Calculated properties

RuCa$_{2}$SrH$_{8}$ [P$\bar{3}$m1]; HSE; computed E$_{g}$ 3.30 eV
NiInO3 [P4/mbm]; r2SCAN+U; computed E$_{g}$ 0.00 eV
CoSrN [P4$_{2}$/mmc]; r²SCAN; computed E$_{g}$ 0.00 eV
CuCa$_{2}$LiSeS$_{2}$ [R$\bar{3}$m]; HSE; computed E$_{g}$ 2.37 eV
Bi [P63mc]; r2SCAN+rVV10; computed E$_{g}$ 0.00 eV; vs observed: Bi (phase not stated): band gap = 0.8 eV (monolayer, planar honeycomb bonded to SiC(0001), topologically nontrivial gap)
CuB2O4 [P42/mcm]; r2SCAN+U; computed E$_{g}$ 2.01 eV; vs observed: CuB2O4 (I-42d): optical gap = 3.8 eV (onset of charge-transfer absorption; weaker crystal-field absorption at 1.35-2.5 eV)
Cu2MnAl-type AlMnTi$_{2}$; r²SCAN; computed E$_{g}$ 0.00 eV
MoSi$_{2}$O$_{7}$ [P2$_{1}$]; r2SCAN+rVV10; computed E$_{g}$ 2.85 eV